Formula & Symmetry & Case & Method & Remark & Result \\
\hline
RePd₅ & Cmmm, No. 65 & -1.2% biaxial strain in the (001) plane & PET-OMat-S (machine-learned potential) & - & energy relative to the unstrained cell 3.535 meV/atom; mean in-plane stress, positive in tension -3.201 GPa \\
Ni₅In₂ & Cccm, No. 66 & -1.5% biaxial strain in the (001) plane & PET-OMat-S (machine-learned potential) & - & energy relative to the unstrained cell 4.226 meV/atom; mean in-plane stress, positive in tension -3.309 GPa \\
magnesium orthogermanate (Mg₂GeO₄) & I4̄2d, No. 122 & +3% biaxial strain in the (001) plane & PET-MAD-S 1.6 (machine-learned potential) & - & energy relative to the unstrained cell 8.785 meV/atom; mean in-plane stress, positive in tension 3.860 GPa \\
vanadium monoselenide (VSe) & P6₃/mmc, No. 194 & +2.4% uniaxial strain along [1-100], other dimensions held & SevenNet-l3i5 (machine-learned potential) & not the ground state & energy relative to the unstrained cell 3.482 meV/atom; uniaxial stress, positive in tension 2.624 GPa \\
cubic cesium lead tribromide & Pm3̄m, No. 221 & -4.5% uniaxial strain along [001] & PET-OMAD-S (machine-learned potential) & - & energy relative to the unstrained cell 15.21 meV/atom; uniaxial stress, positive in tension -2.893 GPa \\
WTeO6 & Cmmm & +1.6% biaxial strain in the (100) plane, other dimensions held & GGA-PBEsol & - & energy relative to the unstrained cell 10.43 meV/atom; mean in-plane stress, positive in tension 7.132 GPa \\
kyanite (Al₂SiO₅) & - & -2.4% uniaxial strain along [100] & r²SCAN & doubtful & energy relative to the unstrained cell 6.345 meV/atom \\
TaCo₂ & Fd3̄m, No. 227 & +1.5% biaxial strain in the (001) plane & PET-OMat-S (machine-learned potential) & - & energy relative to the unstrained cell 6.148 meV/atom; mean in-plane stress, positive in tension 5.067 GPa \\